First-principles data

alpha-quartz SiO2 in P3221, Te on O's site, charge +1, spin 1/2, about C1 symmetry, nucleus: Si with 3 O at 1.59 to 1.60 Å and 1 Te at 2.47 Å, 2.47 Å from the atom with the most spin, mean of 2 alike
functional: DD-PBE0 on HSE06 geometries
remark: the isotropic part lacks core polarization
Fermi-contact hyperfine coupling a for silicon-29: 27.8 MHz
²⁹Si anisotropic HFCC A_aniso (A∥ = A_iso + 2A_aniso): 1.32 MHz

amorphous HfO2 with 6.7 F atoms/nm², band of the symmetric Hf-F stretch of F bonded to two Hf (one mode per cell), 1.2 nm² cell
functional: PBEsol
remark: one small patch, and a learned potential made the glass
⟨d⟩ of the stretching bonds: 2.112 Å